Simulation summary

Crystal  System  Functional  Remark  Net s spin on the atom (in its PAW sphere) [electrons]  Net p spin on the atom (in its PAW sphere) [electrons]  Net d spin on the atom (in its PAW sphere) [electrons]
a-InGaZnO₄ obtained at a quenching rate of 3 K ps⁻¹  In atom (neighbours O at 2.10, 2.11, 2.19, 2.26, 2.32 and 2.51 Å; nearest metal Ga at 3.22 Å; 4.41 Å from the defect) at interstitial H (charge 0; as H on metal; nearest metals Zn at 1.7 Å, Zn at 1.8 Å, Ga at 2.9 Å, Zn at 3.4 Å and Zn at 3.5 Å)  LAK on r2SCAN geometries  a learned potential made the glass; this form is never the stable one in HSE06  -0.003  -0.002  0.003